| crystal | space group | system | method | energy of substitution [eV] |
|---|---|---|---|---|
| trigonal O2Ti | P3121 | P_O defect, 1 in 18 | PBE | 5.66 |
| TiGeSi | F222 | Zn substituting for Ge, 1 in 12 | PBE | 0.63 |